Q: What does r2SCAN + harmonic transition-state theory give for an As dangling bond (backed by three Ga) near the interface of HfO2 on GaAs(110) (1.2 Å into the GaAs from interface 2, the lower (110) face of GaAs against HfO2, total charge 0, reaction: As• + H2 → As-H + H) (remark: one path at one site in one model; the released atom ends up bonded, not free; only H's modes are counted; no tunnelling; not checked against measurements)?
A: The k$_f$,H/k$_f$,D at 125 °C is 4.0, the k$_f$,H/k$_f$,D at 400 °C is 2.7, the factor by which the reverse reaction is faster with hydrogen than with deuterium at 125 °C is 3.3 and the factor by which the reverse reaction is faster with hydrogen than with deuterium at 400 °C is 2.2.

Task: estimate the r2SCAN + harmonic transition-state theory result for near-interface Ge dangling bond (back bonds: 2 Ge, 1 O) in HfO$_2$ on Ge(001) (0.4 Å into the Ge from interface 2, the lower (001) face of Ge against HfO2, total charge +1, reaction: Ge-H + H on an anion → bare Ge + H2) (remark: one path at one site in one model; only H's modes are counted; no tunnelling; not checked against measurements).
Answer: k$_f$,H/k$_f$,D at 125 °C 2.0 and k$_f$,H/k$_f$,D at 400 °C 1.6

Task: estimate the r2SCAN + harmonic transition-state theory result for a Si dangling bond (backed by three O) near the interface of SiO2 on Si0.5Ge0.5(001) strained to Si (3.6 Å into the amorphous SiO2 from interface 2, total charge 0, reaction: Si• + H2O → Si-OH + H) (remark: one path at one site in one model; an end point may not be fully relaxed; the path dips below its start; only H's modes are counted; no tunnelling; not checked against measurements).
Answer: k$_f$,H/k$_f$,D at 125 °C 8.8 and k$_f$,H/k$_f$,D at 400 °C 3.5

Task: estimate the r2SCAN + harmonic transition-state theory result for a Ge dangling bond (backed by three O) near the interface of GeO2 on Ge(001) (3.7 Å into the amorphous GeO2 from interface 2, total charge 0, reaction: Ge• + H2 → Ge-H + H) (remark: one path at one site in one model; only H's modes are counted; no tunnelling; not checked against measurements).
Answer: k$_f$,H/k$_f$,D at 125 °C 4.2, k$_f$,H/k$_f$,D at 400 °C 2.7, factor by which the reverse reaction is faster with hydrogen than with deuterium at 125 °C 1.6 and factor by which the reverse reaction is faster with hydrogen than with deuterium at 400 °C 1.5

Q: What does r2SCAN + harmonic transition-state theory give for a Si_3≡C• defect near the interface of SiO$_2$ on the polar faces of 4H-SiC (0.8 Å into the 4H-SiC from interface 2, the C face, (000-1), of 4H-SiC against SiO2, total charge +1, reaction: among the atoms of C-H + H on an anion, a step that breaks C-H and C-H and forms H-H) (remark: one path at one site in one model; a more direct path may be much lower; a higher saddle may be missing; only H's modes are counted; no tunnelling; the same calculation in HSE06 missed its lab check)?
A: The k$_f$,H/k$_f$,D at 125 °C is 2.1, the k$_f$,H/k$_f$,D at 400 °C is 1.5, the factor by which the reverse reaction is faster with hydrogen than with deuterium at 125 °C is 1.0 and the factor by which the reverse reaction is faster with hydrogen than with deuterium at 400 °C is 1.2.

Task: estimate the r2SCAN + harmonic transition-state theory result for a Si dangling bond (backed by two Si and one O) near the interface of HfO2/SiO2 on Si(001) (0.6 Å into the Si from interface 1, the upper (001) face of Si against SiO2, total charge 0, reaction: Si-H → H in one of that atom's back bonds) (remark: one path at one site in one model; only H's modes are counted, with one too many at the saddle; no tunnelling; the same calculation in HSE06 missed its lab check).
Answer: k$_f$,H/k$_f$,D at 125 °C 1.3 and k$_f$,H/k$_f$,D at 400 °C 1.1

Q: What does r2SCAN + harmonic transition-state theory give for a regular O atom near the interface of amorphous HfO2 on amorphous InGaZnO4 (2.7 Å into the amorphous InGaZnO4 from interface 1, total charge +1, reaction: O-H → H on another O, sought towards the channel's middle) (remark: one path at one site in one model; may include a change elsewhere in the stack; only H's modes are counted, with one too many at the saddle; no tunnelling; not checked against measurements)?
A: The k$_f$,H/k$_f$,D at 125 °C is 2.4, the k$_f$,H/k$_f$,D at 400 °C is 1.6, the factor by which the reverse reaction is faster with hydrogen than with deuterium at 125 °C is 2.6 and the factor by which the reverse reaction is faster with hydrogen than with deuterium at 400 °C is 1.6.

Task: estimate the r2SCAN + harmonic transition-state theory result for an In dangling bond (backed by two As and one O) near the interface of HfO2 on In-terminated InAs(001) (0.3 Å into the InAs from interface 1, the upper cation-terminated (001) face of InAs against HfO2, total charge 0, reaction: In• + HF → In-F + H) (remark: one path at one site in one model; the released atom ends up bonded, not free; only H's modes are counted; no tunnelling; not checked against measurements).
Answer: k$_f$,H/k$_f$,D at 125 °C 3.7, k$_f$,H/k$_f$,D at 400 °C 2.3, factor by which the reverse reaction is faster with hydrogen than with deuterium at 125 °C 2.2 and factor by which the reverse reaction is faster with hydrogen than with deuterium at 400 °C 1.7

Q: What does r2SCAN + harmonic transition-state theory give for a normally bonded O atom near the interface of amorphous Al$_2$O$_3$ on bixbyite In$_2$O$_3$(001) (3.0 Å into the amorphous Al2O3 from interface 1, total charge +1, reaction: O-H → H on another O, sought towards the channel's middle) (remark: one path at one site in one model; only H's modes are counted, with one too many at the saddle; no tunnelling; not checked against measurements)?
A: The k$_f$,H/k$_f$,D at 125 °C is 2.1, the k$_f$,H/k$_f$,D at 400 °C is 1.5, the factor by which the reverse reaction is faster with hydrogen than with deuterium at 125 °C is 2.0 and the factor by which the reverse reaction is faster with hydrogen than with deuterium at 400 °C is 1.4.

Q: What does r2SCAN + harmonic transition-state theory give for O-vacancy defect near the interface of an amorphous ZrO$_2$ film on amorphous SiO$_2$ (2.0 Å into the amorphous ZrO2 from interface 1, total charge +1, reaction: H in the O vacancy → the vacancy + H on a nearby anion) (remark: one path at one site in one model; only H's modes are counted; no tunnelling; not checked against measurements)?
A: The k$_f$,H/k$_f$,D at 125 °C is 1.8 and the k$_f$,H/k$_f$,D at 400 °C is 1.6.

Q: What does r2SCAN + harmonic transition-state theory give for O-vacancy defect near the interface of an amorphous HfO$_2$ film on amorphous InGaZn$_4$O$_7$ (6.6 Å into the amorphous InGaZn4O7 from interface 2, total charge +1, reaction: H in the O vacancy → the vacancy + H on a nearby anion) (remark: one path at one site in one model; an end point may not be fully relaxed; the path dips below its start; only H's modes are counted; no tunnelling; not checked against measurements)?
A: The k$_f$,H/k$_f$,D at 125 °C is 1.9 and the k$_f$,H/k$_f$,D at 400 °C is 1.6.

Task: estimate the r2SCAN + harmonic transition-state theory result for a Si dangling bond (backed by two O and one Ge) near the interface of SiO2 on Ge(001) (1.1 Å into the amorphous SiO2 from interface 2, total charge 0, reaction: Si-H → bare Si + H in a nearby bond) (remark: one path at one site in one model; a route with other bond changes is lower; only H's modes are counted, with one too many at the saddle; no tunnelling; the same calculation in HSE06 missed its lab check).
Answer: k$_f$,H/k$_f$,D at 125 °C 2.0, k$_f$,H/k$_f$,D at 400 °C 1.4, factor by which the reverse reaction is faster with hydrogen than with deuterium at 125 °C 1.3 and factor by which the reverse reaction is faster with hydrogen than with deuterium at 400 °C 1.1